{"formula": "Fe4Pt4Ni", "sg": "I4/mmm", "case": "(100)-oriented surface, 4.0 Å thick layer", "xc": "PBEsol+SOC", "surface energy [J/m²]": 2.6}
{"formula": "Au2SnBi", "sg": "Pmmn", "case": "(100)-oriented surface, 8.8 Å thick layer", "xc": "v2-sregTM", "remark": "doubtful", "density of states within about 0.2 eV of the Fermi level [states/eV per atom]": 0.462}
{"formula": "Pd3AgCu2", "sg": "P-3m1", "case": "(10-10) surface, 9.4 Å film", "xc": "DFT-r2SCAN", "density of states within about 0.2 eV of the Fermi level [states/eV per atom]": 0.533}
{"formula": "SrAsH", "sg": "R3m", "case": "neutral interstitial O atom, 48-atom host supercell, chemical potentials taken from the elemental phases", "xc": "optB86b-vdW", "remark": "doubtful: it includes the strain energy of another functional's geometry", "formation energy [eV]": -2.5}
{"formula": "HgZn2S3", "sg": "P21", "xc": "Stillinger-Weber (force field)", "lowest optical phonon at the zone centre (negative if imaginary) [cm⁻¹]": 52.87}
{"formula": "CaSnO3", "sg": "R-3", "case": "Nb-for-Sn substitution, substituted fraction x = 1/8", "xc": "r2SCAN+rVV10", "net spin moment of the cell [μB]": 1, "largest spin moment on one atom [μB]": 0.478}
{"formula": "Sr2As", "sg": "I4/mmm", "xc": "PET-OMat-S (machine-learned potential)", "volume [Å³ per atom]": 34}
{"formula": "Nb2MoWO10", "sg": "P-4m2", "xc": "N12-SX", "density of states within about 0.4 eV of the Fermi level [states/eV per atom]": 0.229}
{"formula": "hexagonal K3Bi", "sg": "P63/mmc", "case": "(0001)-oriented surface, 10.9 Å thick layer", "xc": "DFT-PBEsol", "surface energy [J/m²]": 0.2}
{"formula": "CaLa2As2", "sg": "P4/mbm", "xc": "DFT-PBEsol", "bulk modulus [GPa]": 63}
{"formula": "SnGaF5", "sg": "C2/c", "xc": "DFT-PBEsol", "lattice constant a [Å]": 8.406, "lattice constant b [Å]": 6.905, "lattice constant c [Å]": 7.564, "β of the conventional cell [°]": 108.7}
{"formula": "Sr2CuZn7", "sg": "C222", "xc": "r2SCAN+rVV10", "density of states within about 0.4 eV of the Fermi level [states/eV per atom]": 0.477}
{"formula": "TaNi2Ge3", "sg": "P4/mmm", "xc": "DFT-HSE06", "density of states within about 0.4 eV of the Fermi level [states/eV per atom]": 0.462}
{"formula": "InGa4P4As", "sg": "Cm", "xc": "HISS+SOC", "computed smallest direct gap [eV]": 2.426}
{"formula": "andalusite (Al2SiO5)", "case": "Ni-for-Al substitution (6-fold site), substituted fraction x = 1/8", "xc": "DFT-HSE06", "computed widest gap near the Fermi level [eV]": 2.966, "computed gap between filled and empty levels [eV]": 2.966, "net spin moment of the cell [μB]": 1, "largest spin moment on one atom [μB]": 0.929, "lab value": "undoped Al2SiO5 (andalusite, Pnnm): band gap 9.2 eV (300 K, normal-incidence specular reflectance)"}
{"formula": "RbMgAgTe2", "sg": "I-4m2", "xc": "SevenNet-0 (machine-learned potential)", "bulk modulus [GPa]": 12}
{"formula": "MnTiF6", "sg": "Fm-3m", "case": "(001)-oriented surface, 15.8 Å thick layer", "xc": "DFT-HSE06", "computed band gap [eV]": 4.0}
{"formula": "Ni5GeS2", "sg": "I4/mmm", "case": "2D sheet, 2 ML", "xc": "PBEsol+DMFT", "computed band gap [eV]": 0.0}
{"formula": "CrCo7", "sg": "P-6m2", "case": "neutral Co vacancy (site 3 of 3), 24-atom cell, Co-rich", "xc": "DFT-PBEsol", "remark": "doubtful", "formation energy [eV]": 2.2}
{"formula": "Zr6FeBi2", "sg": "P31m", "case": "Sb-for-Bi substitution, substituted fraction x = 1/6", "xc": "r2SCAN+SOC", "remark": "doubtful: it includes the strain energy of another functional's geometry", "substitution energy [eV]": -1.1}
{"formula": "Ti3Pt2PdZn2Al", "sg": "Amm2", "xc": "DFT-r2SCAN", "density of states within about 0.4 eV of the Fermi level [states/eV per atom]": 0.614}
{"formula": "Ca2Nb3O8", "sg": "C2/m", "xc": "HSE03", "density of states within about 0.4 eV of the Fermi level [states/eV per atom]": 0.205}
{"formula": "Ti2CrIr", "sg": "P4/mmm", "xc": "DFT-PBEsol", "bulk modulus [GPa]": 218}
{"formula": "LaYAsSb", "sg": "R3m", "case": "(11-20)-oriented surface, 10.8 Å thick layer", "xc": "r2SCAN+SOC", "remark": "doubtful: it includes the strain energy of another functional's geometry", "surface energy [J/m²]": 1.2}
{"formula": "TiCu2", "sg": "P63/mmc", "case": "Zn-for-Cu substitution (site 1 of 2), substituted fraction x = 1/24", "xc": "PBEsol+DMFT", "largest lasting moment of a d shell in the paramagnet [μB]": 0.759, "largest instantaneous moment of a d shell [μB]": 1.797}
{"formula": "Zr3AgZn2", "sg": "P4/mmm", "case": "neutral missing Zn atom, 24-atom host supercell, chemical potentials taken from the elemental phases", "xc": "SevenNet-0 (machine-learned potential)", "remark": "doubtful: it relaxed to a cell whose proportions differ from the given one's by over 8%", "formation energy [eV]": 1.6}
{"formula": "Ag2ZnSnS4", "sg": "I-42m", "case": "W-for-Sn substitution, substituted fraction x = 1/4", "xc": "DD-PBE0", "remark": "doubtful: the moment doesn't fit the electron count, so bands are partly filled on this k-mesh", "computed gap between filled and empty levels [eV]": 0.000, "net spin moment of the cell [μB]": 1.75, "largest spin moment on one atom [μB]": 0.998}
{"formula": "MoWVSe6", "sg": "Cm", "xc": "r2SCAN+D3(BJ)", "mean distance from Mo to its 6 nearest neighbours [Å]": 2.532, "mean distance from W to its 6 nearest neighbours [Å]": 2.526}
{"formula": "RbLiTeCl6", "sg": "P312", "case": "(11-20)-oriented surface, 6.6 Å thick layer", "xc": "DFT-PBEsol", "surface energy [J/m²]": 0.2}
{"formula": "In3Ga2PSb4", "sg": "R3m", "case": "Te-for-Sb substitution (site 2 of 4), substituted fraction x = 1/16", "xc": "DFT-r2SCAN", "density of states within about 0.4 eV of the Fermi level [states/eV per atom]": 0.096}
{"formula": "C11b MoGe2", "case": "La-for-Mo substitution, substituted fraction x = 1/9", "xc": "DFT-HSE06", "density of states within about 0.4 eV of the Fermi level [states/eV per atom]": 0.225}
{"formula": "UCuSb2", "sg": "P4/nmm", "xc": "v2-sregTM", "net magnetic moment [μB per atom]": 0.6}